Task: estimate the HSE06 on r2SCAN+rVV10 geometries result for a substrate-free HfO2 film 8 cation layers thick, cut parallel to the (011) plane of the monoclinic P21/c crystal (at +1.5% biaxial strain, bare) (remark: this method missed its lab check; the k-mesh can miss a band edge).
Answer: E_vac − E_VBM(bulk) averaged over both surfaces 6.91 eV

Q: What does r2SCAN+rVV10 give for a free-standing (011) slab of polar orthorhombic (Pca21) Hf0.5Zr0.5O2 with 10 cation layers (polar axis c, Hf and Zr in alternate planes, bare) (remark: not checked against measurements; it may have no barrier to the lower form; only metastable; the k-mesh can miss a band edge)?
A: The ionisation energy EI on the P+ side is 3.93 eV, the ionization energy of the negative polar surface is 6.39 eV, the electron affinity of the positive polar surface is 1.80 eV, the electron affinity of the negative polar surface is 4.26 eV and the calculated energy gap (counting any surface states) is 2.13 eV.

Q: What does r2SCAN+rVV10 give for a free-standing (100) film of 6 cation layers cut from monoclinic (P21/c) ZrO2 (at -3% biaxial strain, bare) (remark: the same calculation in HSE06 missed its lab check; the k-mesh can miss a band edge)?
A: The E_vac − E_VBM(bulk) averaged over both surfaces is 7.69 eV.